First-principles data

Calculations on Nb4CN3 in P-3m1 with SevenNet-0 (machine-learned potential) yield a formation energy from the elements of -0.8 eV atom⁻¹.
Calculations on zirconium monosilicide (ZrSi) in P6_3/mmc with PBE+D2 yield a formation energy from the elements of -0.1 eV atom⁻¹. Experimentally, ZrSi (orthorhombic) has a formation enthalpy of -35.4 kcal/mol.
With GGA-PBEsol, we obtain for La2TiFeO6 in P4/mmm a formation energy from the elements of -3.0 eV atom⁻¹.
Calculations on HfMoC in P3m1 with GGA-PBE yield a formation energy from the elements of -0.5 eV atom⁻¹.